Calculations on VTiSi [F-43m] with SevenNet-l3i5 (machine-learned potential) (remark: doubtful: the cell is unstable against strain in DFT) yield an elastic constant C11 of 126.1 GPa, an elastic constant C12 of 123.9 GPa and an elastic constant C44 of -19.15 GPa.